Calculated properties

La2Rh4IrB4 (Fmmm); DFT (r2SCAN); mean imaginary part of the interband dielectric function from 800 to 2500 nm 27
tetragonal La2Ir4GaGe3 (P-4m2); DFT (r2SCAN); mean imaginary part of the interband dielectric function from 800 to 2500 nm 31
LaRuPF (P4/nmm); DFT (r2SCAN); mean imaginary part of the interband dielectric function from 800 to 2500 nm 5.9
orthorhombic Ta6W5Ge (Immm); DFT (r2SCAN); mean imaginary part of the interband dielectric function from 800 to 2500 nm 42